Calculated properties

triclinic C₂₆H₈I₂F₁₄N₂O₄ (#2) was studied in rVV10 (remark: without LO-TO splitting), where its highest optical phonon frequency at Γ equals 3120 cm^-1.

GeSi7 (Cm) (+1.6% biaxial strain in the (010) plane) was studied in GFN1-xTB (tight binding), where its volume equals 22.8 Å^3/atom.